Simulation summary

When CdMgZn3S2Te3 (Cm, monoclinic) is calculated with DFT-PBEsol, the vt (polycrystal) is 2.068 km/s and the ΘD (elastic) is 232.5 K.
We ran PET-OMat-S (machine-learned potential) on AlGaP2Te6Se2 (P1, triclinic) and found that its vt (polycrystal) is 1.397 km/s and its ΘD (elastic) is 143.7 K.
We ran DFT-PBEsol on SnPbHgO2Cl2 (Cm, monoclinic) and found that its vt (polycrystal) is 1.405 km/s and its ΘD (elastic) is 168.6 K.
When Sn2GeSe2S (Cm, monoclinic) is calculated with DFT-PBEsol, the vt (polycrystal) is 2.152 km/s and the ΘD (elastic) is 246.5 K.
We ran PET-MAD-S 1.6 (machine-learned potential) on Sn5PbC4Ge2 (P1, triclinic) and found that its vt (polycrystal) is 2.692 km/s and its ΘD (elastic) is 328.3 K.
We ran DFT-r2SCAN on SrAg2SiS3Se (P1) and found that its vt (polycrystal) is 1.978 km/s and its ΘD (elastic) is 233.0 K.
When Fe3Al2Ge (P-3m1, trigonal) is calculated with DFT-PBEsol, the vt (polycrystal) is 4.071 km/s and the ΘD (elastic) is 598.7 K.
When CdCu2ZnO4 (P-42m, tetragonal) is calculated with DFT-r2SCAN, the vt (polycrystal) is 2.487 km/s and the ΘD (elastic) is 368.9 K.
When CuAgHgGeS4 (I-4) is calculated with DFT-PBEsol, the vt (polycrystal) is 1.983 km/s and the ΘD (elastic) is 241.4 K.
We ran DFT-PBEsol on MgSnAs2 (Pna21, orthorhombic) and found that its vt (polycrystal) is 2.170 km/s and its ΘD (elastic) is 239.6 K.
When Sn2Ge3 (Imm2, orthorhombic) is calculated with SevenNet-l3i5 (machine-learned potential), the vt (polycrystal) is 1.703 km/s and the ΘD (elastic) is 188.0 K.
We ran DFT-PBEsol on CsKCd2AsP (C2/m, monoclinic) and found that its vt (polycrystal) is 2.036 km/s and its ΘD (elastic) is 215.3 K.
We ran DFT-PBEsol on In5P3As2 (C2, monoclinic) and found that its vt (polycrystal) is 2.416 km/s and its ΘD (elastic) is 269.4 K.
We ran PET-OMat-S (machine-learned potential) on Ir6Cd3AlGa2 (Cmmm, orthorhombic) and found that its vt (polycrystal) is 2.328 km/s and its ΘD (elastic) is 310.4 K.
When Mg2Ge2P3N (C2, monoclinic) is calculated with DFT-r2SCAN, the vt (polycrystal) is 3.534 km/s and the ΘD (elastic) is 441.3 K.
When Mg2CdHgSSe3 (Amm2, orthorhombic) is calculated with MACE-MPA-0 (machine-learned potential), the vt (polycrystal) is 1.827 km/s and the ΘD (elastic) is 201.4 K.